Computed values

1. antipolar Pbca phase of Hf0.5Zr0.5O2 with 6.25% Ce substitution on the cation sublattice, in-plane lattice fixed to the polar phase's (111) plane at -2% biaxial strain, most stable orientation of this phase, one Hf15Zr15Ce2O64 special quasirandom structure: r2SCAN (remark: not checked against measurements) energy difference from the polar Pca2_1 film, E − E_film(Pca2_1) -10.5 meV per formula unit
2. layer of NH2 adsorbed on the nitrogen-terminated (10-11) face of epsilon-TaN, surface cell area 1.12 nm²: r2SCAN+rVV10//rev-vdW-DF2 (remark: not checked against measurements; at best metastable in rev-vdW-DF2; a forced packing, past saturation) average formation energy per adsorbate with respect to NH3 and H2 gases, 14.3 adsorbates/nm² -0.38 eV
3. AsH3 adsorbed on hydroxylated monoclinic ZrO2(-111), with 4.5 bridging OH per nm², coverage 0.75 per nm², intact: HSE06-D3//r2SCAN+rVV10 (remark: not checked against measurements) adsorption energy E_ads (negative = exothermic) -0.68 eV
4. gas-phase dissociative ionization e⁻ + SiF3(NEtMe) → SiF3 + NEtMe⁺ (rearranged) + 2 e⁻: ωB97M-V//ωB97X-D3(BJ) (remark: not checked against measurements) thermodynamic threshold energy at 0 K 9.75 eV
5. amorphous In-Ga-Zn oxide (In:Ga:Zn = 1:3:2), O atom (bonded to 1 In, 1 Ga and 2 Zn; 2.90 Å from the defect) at an O vacancy (charge 0; the missing O was bonded to 1 In, 1 Ga and 1 Zn; nearest metals Zn at 1.5 Å, Ga at 1.6 Å, In at 2.5 Å, Ga at 3.1 Å and Ga at 3.1 Å): LAK on r2SCAN geometries (remark: such values missed their lab check; a learned potential made the glass) nuclear quadrupole coupling constant C_Q of ¹⁷O -2.43 MHz
6. aqueous-phase reaction H2O + Si(CH3)3(NHSi(OH)3) → Si(CH3)3(NH2) + Si(OH)4, undissociated species, c = 1 mol/L, pure H2O as implicit solvent only: LC-ωPBE-D3(BJ)/SMD//B3LYP-D4 (remark: checked against only a few measurements) Gibbs free energy of reaction at 25 °C -29.8 kJ/mol
7. gaseous InMe(OiPr), name: isopropoxo(methyl)indium: r2SCAN-D4//ωB97X-D3(BJ) (remark: not checked against measurements) vertical ionisation energy (VIE) 7.22 eV, IP_ad 6.42 eV, electron affinity (vertical) 1.17 eV, adiabatic electron affinity 1.66 eV, vertical detachment energy (VDE) of the anion 1.98 eV
8. GaN, point defect Ir(i), lowest formation energy configuration for each q: HSE06 (remark: not checked against measurements) hydrostatic strain-induced shift in formation energy for charge state q = 0 at ΔV/V = -1.5% 435 meV, hydrostatic strain-induced shift in formation energy for charge state q = 0 at ΔV/V = +1.5% -420 meV, change in defect formation energy at -2% biaxial strain in the (001) plane for charge state 0 878 meV, change in defect formation energy at +2% biaxial strain in the (001) plane for charge state 0 -851 meV, ΔE_form (-1% strain, uniaxial stress ∥ [100], q = 0, most stable orientation) 86 meV, ΔE_form (+1% strain, uniaxial stress ∥ [100], q = 0, most stable orientation) -186 meV